First-principles data

Crystal & System & Functional & Remark & Wall energy [mJ/m²] \\
\hline
the 180° domain wall on (010) in polar orthorhombic (Pca21) Hf0.125Zr0.875O2 & with the tetragonal pattern reversed and the polar layers in register, which is locally Pbca, one random arrangement of 168 sites & r2SCAN on r2SCAN+rVV10 geometries & not checked against measurements & -14 \\